First-principles data

Ta2C [P-3m1], Ge on Ta's site by r²SCAN → Bader charge of Ge -0.42 e, magnetic moment of Ge 0 μB, relaxation volume -0.4 Å³, shortest Ge-C distance 2.58 Å, shortest Ge-Ta distance 2.69 Å
H:Si0.5Ge0.5(100)-(2×1) with both atoms of every dimer singly H-terminated, surface Ge atom (bonded to 2 H and 2 Ge; 0.1 Å above the adsorbate-free surface's top heavy atom) beside reacted tBuOH (split into C4H9O (on Si) and H (on Ge)), adsorbed at a surface density of 0.82 × 10¹⁴ per cm² by r2SCAN on r2SCAN+rVV10 geometries (remark: one random arrangement of the alloy; other products may be lower) → Bader charge of Ge (ground state) 0.60 e, Bader charge of Ge (with the core hole, counting its charge) 0.39 e
OH- and H-passivated Ge(100)-2×1 (one of each per dimer, OH lining one side of the row and H the other), surface Ge atom (bonded to 3 Ge, and to O of the adsorbate; 1.6 Å below the adsorbate-free surface's top heavy atom) beside reacted hexafluoroacetylacetone (enol) (turned into C5H3F6O3 (with OH from the slab, on Ge)), adsorbed at a surface density of 0.78 × 10¹⁴ per cm² by r2SCAN on r2SCAN+rVV10 geometries (remark: other products may be lower) → Bader charge of Ge (ground state) 0.60 e, Bader charge of Ge (with the core hole, counting its charge) 0.38 e
sapphire (alumina), Ge–La complex (Ge(Al)–La(Al)), charge +1, atom: Ge with 6 O at 1.88 to 1.93 Å, part of the defect by r²SCAN → Bader charge of Ge (ground state) 2.53 e
Ni-site Ge in amorphous Ni60Nb40, mean across local environments, one per site by r²SCAN (remark: a learned potential made the glass) → Bader charge of Ge -0.66 e, Bader volume of Ge 16.0 Å³, magnetic moment of Ge 0 μB, distance from Ge to its nearest atom 2.31 Å
Ni2Al3 [P-3m1], Ge at the Al position, most stable of the symmetry-inequivalent sites by r²SCAN → Bader charge of Ge -0.38 e, magnetic moment of Ge 0 μB, relaxation volume -0.7 Å³, shortest Ge-Ni distance 2.40 Å, shortest Ge-Al distance 2.74 Å
extra Ge atom in phosphosilicate glass with one P to eight Si, q = 0, mean over supercells by r²SCAN (remark: the glass is a bond-switching model) → Bader charge of Ge (at the start of migration) 1.41 e, net spin moment (at the start of migration) 0.0 μB, distance from Ge to its nearest atom (at the start of migration) 1.82 Å, strain energy of the glass (at the start of migration) 6.73 eV
HfO2(001) (monoclinic, clean surface), Ge atom (in GeH3; bonded to 3 H, and to O of the surface) of reacted GeH4 (split into GeH3 (on O) and H (on Hf)), adsorbed at a surface density of 0.95 × 10¹⁴ per cm² by r2SCAN on r2SCAN+rVV10 geometries (remark: the surface is metastable, as it has a lower form; other products may be lower) → Bader charge of Ge (ground state) 1.64 e, Bader charge of Ge (with the core hole, counting its charge) 1.76 e, adsorbate's gain of Bader electrons with the core hole (which overstates the charge transfer) 0.29
interstitial Ge in a-C:H (36 at.% H), in the +1 charge state, mean over the most stable site of each cell by r²SCAN (remark: the glass is a bond-switching model; charge or spin leaves the guest in some cells) → Bader charge of Ge 0.78 e, net spin moment 1 μB
alpha-quartz germanium dioxide [P3121], N–N complex (N(O)–N(O)), charge 0, atom: Ge with 3 O at 1.75 to 1.77 Å and 1 N at 1.85 Å, 1.9 Å from the defect by r²SCAN → Bader charge of Ge (ground state) 2.41 e, change in the Bader charge of Ge (from the perfect crystal) -0.11 e
hexagonal lanthanum oxide [P-3m1], Ge–Hf complex (Ge(La)–Hf(La)), charge +2, atom: Ge with 4 O at 1.76 to 1.81 Å, part of the defect by r²SCAN → Bader charge of Ge (ground state) 2.38 e
W-site Ge in amorphous W39Si23N38, mean across local environments, one per site by r²SCAN (remark: a learned potential made the glass) → Bader charge of Ge 0.22 e, Bader volume of Ge 15.0 Å³, magnetic moment of Ge 0 μB, distance from Ge to its nearest atom 2.07 Å
ZrSi2 (zirconium disilicide) [Cmcm], Ge interstitial migration, c < a < b setting by r²SCAN → Bader charge of Ge (at the transition state) -0.67 e, magnetic moment of Ge (at the transition state) 0 μB, relaxation volume (at the transition state) 17.7 Å³, shortest Ge-Si distance (at the transition state) 2.50 Å, shortest Ge-Zr distance (at the transition state) 2.68 Å